Formula; Functional; Elastic stiffness C11 [GPa]; Elastic stiffness C12 [GPa]; Elastic stiffness C13 [GPa]; Elastic stiffness C22 [GPa]; Elastic stiffness C23 [GPa]; Elastic stiffness C33 [GPa]
double perovskite calcium magnesium tungstate; r²SCAN; 260; 98.8; 94.0; 256; 94.3; 261